First-principles data

Pt3SSe2Te3 [P3m1] by r2SCAN+rVV10 → cell volume per atom 22.6 Å³ per atom